First-principles data

[DFT (PBE)] Sn2Si3C5 (No. 8): shortest distance from C to its first shell of neighbours = 1.875 Å, longest distance from C to its first shell of neighbours = 2.200 Å
[DFT (PBEsol)] Al2Ga3InP6 (No. 115), under biaxial strain of -3% in the (110) plane, other dimensions fixed: theoretical smallest direct gap = 1.088 eV